Simulation summary

InClF2 in P42/mnm by DFT-r2SCAN -> quadrupole coupling size (Cl) 26.1 MHz, highest NQR line (Cl) 13.8 MHz, field gradient Vzz (F) 12.8 ×10²¹ V/m², field gradient's asymmetry (F) 0.19
monoclinic bismuth rhodium oxide (BiRhO3) in C2/m by DFT-r2SCAN -> distance to the next valence band 0.41 eV
monoclinic MgCoP4O12 in C2/c by r²SCAN+U -> mean Bader charge (Mg) 1.80 e, mean Bader charge (Co) 1.51 e, mean Bader charge (P) 3.89 e, mean Bader charge (O) -1.57 e
tetragonal Y2RuAg intermetallic in P4/mmm by DFT-r2SCAN -> nearest neighbours (Y–Ru) 2.94 Å, nearest neighbours (Y–Ag) 3.16 Å
monoclinic rubidium potassium iron oxide (Rb4K2Fe2O5) in C2/m by r²SCAN+U shifted to the HSE06 gap -> onset of direct absorption at 1 per μm 3.06 eV, theoretical onset above band gap 0.40 eV, onset of direct absorption at 10 per μm 3.83 eV, direct absorption at 589 nm 0.00 per μm, efficiency of an ideal solar cell 0.5 μm thick by direct absorption 4.3 %
orthorhombic Rb5As2I2 in Cmce by r²SCAN+rVV10 -> nearest neighbours (As–As) 2.42 Å, nearest neighbours (Rb–As) 3.51 Å, nearest neighbours (Rb–I) 3.59 Å
triclinic C22H20B2F8N4 in P-1 by r²SCAN+rVV10 -> energy above hull 171 meV/atom, cohesive energy 5.16 eV/atom, density 1.65 g/cm³
trigonal strontium magnesium beryllium hydride (SrMgBe2H8) in P-3 by r²SCAN + SOC -> valence spin splitting 0.00 meV, valence spin splitting coefficient α 0.00 eV Å, conduction spin splitting 0.00 meV, conduction spin splitting coefficient α 0.00 eV Å
orthorhombic YCo2In intermetallic in Pmma by DFT-r2SCAN -> mean Bader charge (Y) 1.57 e, mean Bader charge (Co) -0.43 e, mean Bader charge (In) -0.72 e
tetragonal Ba2Rh3PdSn4 intermetallic in P-4m2 by DFT-r2SCAN -> bulk modulus 87 GPa
KMnScS3 in Cmcm by DFT-r2SCAN -> mean Bader basin volume (K) 21.5 Å³, mean Bader basin volume (Mn) 12.4 Å³, mean Bader basin volume (Sc) 10.3 Å³, mean Bader basin volume (S) 31.4 Å³
Sc4AgZn5 in P4/mmm by DFT-r2SCAN (remark: metallic, and in good metals electrons carry most of the heat) -> bulk over shear modulus 1.73, longitudinal sound speed 5.15 km/s, transverse sound speed 2.94 km/s, mean sound speed 3.27 km/s, Debye temperature 373 K, minimum lattice thermal conductivity 0.90 W/(m K)